DFT results

fluorinated monoclinic HfO2(-111), with 18.3 F per nm², Hf atom (bonded to 4 N, and to F of the surface) of intact adsorbed Hf(NEtMe)4, coverage 0.76 per nm² by HSE06 ΔSCF on r2SCAN+rVV10 geometries (remark: its lab check passed, but had no case like this; the surface is metastable, as it has a lower form; its calibration, in a metal, may not carry over; a bond of the surface opens; less sure for a transition metal in a compound) -> BE(Hf 4f7/2) relative to E_vac of the surface prior to adsorption (single-line experimental calibration) 21.65 eV